HSE06 hybrid DFT run on Si vacancy near the interface of SiO2 on 4H-SiC(11-20), interface 2, 5.3 Å deep in SiC (4H polytype), site with C coordination number 4 (remark: one site in one model; the defect moves or rebonds away from this site; this method missed its lab check; includes rebonding) finished: optical charge-transition level from charge 0 to -1, relative to the 4H-SiC VBM = 2.88 eV, energy gained by relaxing the defect in charge state -1 from the geometry of charge state 0 = 0.84 eV, optical charge-transition level from charge -1 to 0, relative to the 4H-SiC VBM = 1.09 eV, energy gained by relaxing the defect in charge state 0 from the geometry of charge state -1 = 0.96 eV, ΔQ between the relaxed geometries of charge states 0 and -1 = 9.6 amu^½ Å